Formula & System & Functional & Remark & Energy of the uncleaved crystal above the bulk monoclinic phase (space group P21/c) [meV per cation] \\
\hline
free-standing (110) slab of tetragonal (P42/nmc) HfO$_2$ with 6 cation layers & indexed on a 3.6 × 3.6 × 5.2 Å cell, with 2 H2O taken up on each face per 26 Å² cell & LDA on r2SCAN+rVV10 geometries & not checked against measurements & 114.6 \\